Calculations on an O atom (of a hydroxyl; neighbours Zn at 2.12 Å (which has 5 O), In at 2.18 Å (5 O), In at 2.34 Å (6 O); H at 0.987 Å; 0.99 Å from the defect) at interstitial H (charge +1; as a hydroxyl; nearest metals In at 2.5 Å, Zn at 2.5 Å, In at 2.6 Å, In at 2.8 Å and In at 3.0 Å) in amorphous In-Ga-Zn oxide (In:Ga:Zn = 4:1:1) with r²SCAN with a full core hole (remark: such values missed their lab check; a learned potential made the glass) yield a shift of the onset of the O K-edge absorption (relative to the same atom without the defect) of 2.13 eV and a shift of the centroid of the O K-edge absorption (relative to the same atom without the defect) of 0.62 eV.
Calculations on an O atom (neighbours Ga at 1.77 Å (which has 4 O), Ga at 1.79 Å (4 O); 2.46 Å from the defect) at an O vacancy (charge 0; the missing O was bonded to 1 In, 2 Ga and 1 Zn; nearest metals Ga at 1.6 Å, In at 2.1 Å, Ga at 2.2 Å, Zn at 2.5 Å and Ga at 2.9 Å) in amorphous InGaZnO4 of low density (4.75 g/cm³) with r²SCAN with half a core hole (remark: such values missed their lab check; a learned potential made the glass) yield a shift of the onset of the O K-edge absorption (relative to the same atom without the defect) of -1.20 eV and a shift of the centroid of the O K-edge absorption (relative to the same atom without the defect) of -0.34 eV.